compound & case & method & remark & harmonic frequency [cm-1] \\
\hline
hydroxylated α-cristobalite SiO2(101) (single silanols, 4.9 OH/nm²) & band of the rock of CH3 bonded to C (mixed with the C-C stretch of CH2 bonded to C and Si; wag of CH2 bonded to C and Si; one mode per cell) at the reacting site after the step O-H* + Si(nPr)Cl3 → O-Si(nPr)Cl2* + HCl, cell covering 1.6 square nanometres & PBEsol & such values missed their lab check in r2SCAN+rVV10; the product may have lower forms & 1056 \\